bare Mo(110), surface Mo atom (bonded to 10 Mo, and to N of the adsorbate; 0.1 Å above the adsorbate-free surface's top heavy atom) beside intact adsorbed NMe3, coverage 0.89 per nm² by r2SCAN ΔSCF on r2SCAN+rVV10 geometries (remark: its lab check passed, but had no case like this) → core-level Mo 3d5/2 binding energy (from the Fermi level, calibrated to one measured line) 227.82 eV, core-level Mo 3d5/2 binding-energy shift (relative to the substrate's own line) -0.07 eV, initial-state part of the Mo 3d5/2 shift (relative to the substrate's own line) 0.08 eV, final-state (screening) part of the Mo 3d5/2 shift (relative to the substrate's own line) -0.15 eV